We ran optB88-vdW//rev-vdW-DF2 on the reaction SiH2I* → SiHI* + H* on Mo(110) (remark: not checked against measurements) and found that its reaction energy (each species adsorbed separately) is -0.44 eV.